Computed values

formula & symmetry & case & lab value & method & electron band mass [m₀] \\
\hline
C$_{3}$N$_{6}$Y$_{2}$ & C2/m & (001) in-plane biaxial strain of -1.2% & - & DFT-r2SCAN & 0.80 \\
orthorhombic perovskite BaO$_{3}$Ti & - & - & BaO3Ti (P4mm): electron mass = 6.5 m_e & DFT-r2SCAN & 0.79 \\